Calculated properties

Sn_5 cluster on 1L-MoSe₂, lowest-energy structure found, unreacted with the surface | rev-vdW-DF2 (remark: the same calculation in r2SCAN+rVV10 missed its lab check; the program warned about an electronic state) | energy released per atom on forming the adsorbed cluster from free gas-phase atoms (positive if exothermic) 2.65 eV
In_4/ZnO(101̄0) (wurtzite, bare surface), lowest-energy structure found, unreacted with the surface | HSE06+D3(BJ)//r2SCAN+rVV10 (remark: the same calculation in r2SCAN+rVV10 missed its lab check) | energy released per atom on forming the adsorbed cluster from free gas-phase atoms (positive if exothermic) 2.35 eV | E_2 + E_2 − E_N (adsorbed clusters, N the total number of atoms) 0.90 eV
Pt_2/(2×1)-O/Mo(110) (θ_O = 0.5 ML, O at 3-fold hollow sites), most stable structure found, including reactions with the surface | DFT (PBEsol) (remark: the same calculation in r2SCAN+rVV10 missed its lab check; may include a change of the surface itself; it reacts with the surface, and a lower structure may well be missing; the program warned about an electronic state) | energy released per atom on forming the adsorbed cluster from free gas-phase atoms (positive if exothermic) 6.17 eV
5-atom Nb cluster on TiN(111) capped by 1 ML NH occupying the N sites of the following layer, lowest-energy structure found, unreacted with the surface | DFT (PBEsol) (remark: the same calculation in r2SCAN+rVV10 missed its lab check; a much lower form may have been missed; a larger cell may hold a lower, longer shape; rests on an intact structure that is metastable against reacting with the surface; the program warned about an electronic state; an idealized termination; the flat form isn't level) | energy released per atom on forming the adsorbed cluster from free gas-phase atoms (positive if exothermic) 5.95 eV
6-atom Co cluster on the bare m-ZrO₂(1̄11) surface, lowest-energy structure found, unreacted with the surface | r2SCAN+rVV10 (remark: this method missed its lab check) | energy released per atom on forming the adsorbed cluster from free gas-phase atoms (positive if exothermic) 3.30 eV | E_4 + E_2 − E_N (adsorbed clusters, N the total number of atoms) 2.05 eV | E_3 + E_3 − E_N (adsorbed clusters, N the total number of atoms) 1.94 eV
5-atom Sn nanocluster on the (0001) face of 4H-SiC, with one hydrogen atom bound to each outermost silicon atom, lowest-energy structure found, unreacted with the surface | rev-vdW-DF2 (remark: the same calculation in r2SCAN+rVV10 missed its lab check; the program warned about an electronic state) | energy released per atom on forming the adsorbed cluster from free gas-phase atoms (positive if exothermic) 2.57 eV